crystal	space group	case	theory	remark	result
cubic Rb2MgHgF6	Fm-3m	-	DFT-PBEsol	doubtful	hole mass (harmonic mean over directions) 3.897 m_e
monoclinic GaAlBP3	Cm	in the unit cell of GaAlBAs3	DFT (LDA)	-	hole mass (harmonic mean over directions) 0.244 m_e
orthorhombic Cs2Ag2HfS4	C222	in the unit cell of Cs2Na2HfS4	DFT (r2SCAN)	-	hole mass (harmonic mean over directions) 1.073 m_e
AgCdPS4	I-4	-	r²SCAN+D3(BJ)	-	hole mass (harmonic mean over directions) 0.779 m_e
triclinic C6H16O14	P-1	(001) in-plane biaxial strain of -1%	r²SCAN+D3(BJ)	-	hole mass (harmonic mean over directions) 1.762 m_e; mean in-plane stress, positive in tension -0.757 GPa
C2N4O4Se3	C2/c	on the lattice of C2N4O4S3	rVV10	-	hole mass (harmonic mean over directions) 1.712 m_e
Cu6SnMoS8	F-43m	at 8 GPa	DFT-PBEsol	-	hole mass (harmonic mean over directions) 0.390 m_e
monoclinic Ba2Bi2O5	P2_1/c	+1.5% strain applied along the [010] axis	DFT (LDA)	-	hole mass (harmonic mean over directions) 1.495 m_e